hafnium tin platinum sulfide (HfSn₂PtS₈) [No. 156], +3.6% biaxial strain in the (0001) plane by LDA => absorption edge at α = 10 μm⁻¹ 1.544 eV, optical reflectivity at a wavelength of 589 nm 37.47 %, RI at 589 nm 3.775, optical constant k at λ = 589 nm 1.160, RI at 193 nm 2.248, optical constant k at λ = 193 nm 2.220
PrVOSe₂ [No. 12], -1.5% biaxial strain in the (001) plane, other dimensions held by r2SCAN => near-Fermi-level density of states (DOS, window half-width ≈ 0.2 eV) 0.258 states/eV per atom, spin polarization near EF 88.95 %, maximum local spin moment 1.895 μB
rhodium bismuth selenide (RhBiSe) [No. 198], at 3 GPa by r2SCAN => median ħω of optical transitions 2.135 eV
TaNb₂TiCo₈ intermetallic [No. 156] by r2SCAN (remark: doubtful) => B0 197 GPa
C6H10BrNPbS2 [P-1] by DD-PBE0 => calculated band gap 4.93 eV
magnesium mercury zinc sulfide (Mg₂HgZnS₄) [No. 8], +3% biaxial strain in the (010) plane by WC => absorption edge at α = 10 μm⁻¹ 2.491 eV, optical reflectivity at a wavelength of 589 nm 21.57 %, RI at 589 nm 2.682, optical constant k at λ = 589 nm 0.347, RI at 193 nm 2.246, optical constant k at λ = 193 nm 1.440
strontium iron oxide (SrFe₂O₆) [No. 162] by PBEsol (remark: not the ground state) => net magnetization 0.66 Bohr magnetons per atom
Sr₂RhZn intermetallic [No. 38] by TM => calculated band gap 0.00 eV
barium zinc nitride (Ba₂ZnN₂) [No. 139] by optB88-vdW (remark: doubtful: it includes the strain energy of another functional's geometry) => E_form -0.64 eV/atom
strontium lead hafnium oxide (SrPbHf₂O₆) [No. 51], Pmma order with 33% unlike pairs by TPSS (remark: doubtful: it includes the strain energy of another functional's geometry) => energy difference ΔE with respect to the Imm2 ordered configuration 0.067 meV per atom
strontium yttrium lutetium fluoride (SrYLuF₈) [No. 5] by HSE06 => volume per atom 13.2 Å^3/atom
hafnium palladium silicide (Hf₂PdSi₂) [No. 127] by r2SCAN => cell length a 6.401 Å, lattice constant c 3.997 Å, crystallographic density Dx 10.54 g cm⁻³, avg. NN distance rNN 2.512 Å
ZrNiAuSi2 [I-4m2] by r2SCAN => calculated band gap 0.00 eV
platinum monoxide [No. 225] by HSE06 => near-Fermi-level density of states (DOS, window half-width ≈ 0.2 eV) 0.440 states/eV per atom, average vF 10.02 10⁵ m/s
Bi₂YS₄Cl [No. 12] by PBEsol => lowest zone-center optical phonon frequency (negative if imaginary) 37.46 1/cm
Ti₂MnIr₂NiAl₂ [No. 115] by PBEsol => elastic modulus C33 301.3 GPa, elastic modulus C44 127.1 GPa, Poisson's ratio (Voigt–Reuss–Hill average) 0.306, polycrystalline longitudinal sound velocity 5.883 km s⁻¹, polycrystalline shear wave velocity 3.112 km s⁻¹, Debye temperature (elastic) 438.1 K